{"compound": "OH-terminated amorphous SiO2 (4.1 OH nm⁻²)", "system": "reaction O-[C3H9Si]* + SiH2(NEt2)2 → O-SiH2(NEt2)* + [C3H9Si]NEt2 (SiH2(NEt2)2 = bis(diethylamino)silane) at a full inhibitor layer of (dimethylamino)trimethylsilane (bound by SiMe3(NMe2) + H* → SiC3H9* + C2H7N; 2.8 per nm²), less one molecule per cell,, 1.45 nm² cell, gas at 10 Pa", "method": "transition-state theory on optB88-vdW//r²SCAN+rVV10", "remark": "not checked against measurements; from a constrained structure, not a true saddle; one patch of a glass that a learned potential made; the slab has a lower form; with estimated vibrations", "lg(k/s⁻¹) for the reaction starting from the adsorbed state, 250 °C": -10.5}
{"compound": "OH-terminated amorphous HfO2 (6.7 OH nm⁻²)", "system": "reaction MoO2Br2 → MoO2Br* + Br*, 1.19 nm² cell, gas at 10 Pa", "method": "transition-state theory on ωB97M-V//r²SCAN+rVV10", "remark": "r2SCAN+rVV10 missed its lab check on sticking probabilities; a lower path may exist; one patch of a glass that a learned potential made; other bonds change too; the saddle may be that of another motion; with estimated vibrations", "lg(k/s⁻¹) for the reaction starting from the adsorbed state, 250 °C": 6.6}
{"compound": "amorphous Si3N4 with 4.3 NH2 and 4.3 NH per 100 Å² of surface", "system": "reaction Mo(CO)6 → MoC6O6(NH2)* (in which the surface's Si-N bond parts, with what it took from the surface in brackets) at a full inhibitor layer of benzenethiol (bound by PhSH + NH2* → C6H5S* + NH3; 3.4 per nm²), 1.16 nm² cell, gas at 10 Pa", "method": "transition-state theory on HSE06-D3(BJ)//r²SCAN+rVV10", "remark": "not checked against measurements; its edge-sharing tetrahedra may be unusually reactive; one patch of a glass that a learned potential made; the slab has a lower form; with estimated vibrations", "lg(k/s⁻¹) for the reaction starting from the adsorbed state, 250 °C": -16.5}
{"compound": "OH-terminated amorphous Al2O3 (7.2 OH nm⁻²)", "system": "reaction Mo(CO)6 → Mo(CO)5* + CO at a full inhibitor layer of butanoic acid (bound by nPrCOOH + OH* → C4H7O2* + H2O; 4.5 per nm²), 1.11 nm² cell, gas at 10 Pa", "method": "transition-state theory on optB88-vdW//r²SCAN+rVV10", "remark": "not checked against measurements; a surface atom is drawn up, over an unknown barrier; from a constrained structure, not a true saddle; one patch of a glass that a learned potential made; the slab has a lower form; with estimated vibrations", "lg(k/s⁻¹) for the reaction starting from the adsorbed state, 250 °C": -35.8}
{"compound": "clean Ru(0001) surface", "system": "reaction MoO2Cl2 → MoOCl2* + O* at a full inhibitor layer of acetic acid (bound by AcOH → C2H3O2* + ½ H2; 7.6 per nm²), less one molecule per cell,, 1.57 nm² cell, gas at 10 Pa", "method": "transition-state theory on optB88-vdW//r²SCAN+rVV10", "remark": "not checked against measurements; an unconfirmed saddle; the adsorbed precursor is ionized, so this holds only at about one per cell; with estimated vibrations", "lg(k/s⁻¹) for the reaction starting from the adsorbed state, 400 °C": 6.6}
{"compound": "W(110), with half a layer of O in threefold hollows (2×1)", "system": "reaction H2 → H* + H* (on the surface's metal atoms), 1.13 nm² cell, gas at 10 Pa", "method": "transition-state theory on optB88-vdW//r²SCAN+rVV10", "remark": "r2SCAN+rVV10 missed its lab check on barriers", "lg(k/s⁻¹) for the reaction starting from the adsorbed state, 250 °C": 9.2}